First-principles data

calcium hypophosphite in C2/c was studied in r2SCAN+U, scaled to measurement, where its r²SCAN+U emission energy Eem of Mn²⁺ equals 2.09 eV.

BaZnCl4 in Pnna was studied in r2SCAN+U, scaled to measurement, where its r²SCAN+U emission energy Eem of Mn²⁺ equals 2.28 eV.

Within r2SCAN+U, scaled to measurement, Li2CaMgF6 in Iba2 is found to have a r²SCAN+U emission energy Eem of Mn²⁺ of 2.26 eV.

clinopyroxene CaZnGe2O6 was studied in r2SCAN+U, scaled to measurement, where its r²SCAN+U emission energy Eem of Mn²⁺ equals 1.84 eV.